Compound & Space group & Functional & Remark & Result \\
\hline
Li5GaS4 & P21/m & r2SCANh & - & volume per atom 16.8 Å³/atom \\
Co2Ru5 & Cmc21 & r2SCAN meta-GGA & the magnetic order is undecided & largest atom-resolved magnetic moment 2.06 μ_B; spontaneous magnetization 0.51 T; spin polarization ratio at the Fermi energy (absolute value) 14 %; min(E$_{non}$-FM) − E$_{FM}$ 0.0 meV per magnetic atom \\